Calculated properties

According to PBEsol, the (010) facet of ordered AlP₀.₇₅As₀.₂₅ (space group Cm, monoclinic) (film thickness 7.8 Å) has a calculated band gap of 1.22 eV.
At the PBE0@PBE level, a sheet of SbAsI6 (space group R3) (1 layer) shows an electron affinity of 3.44 eV.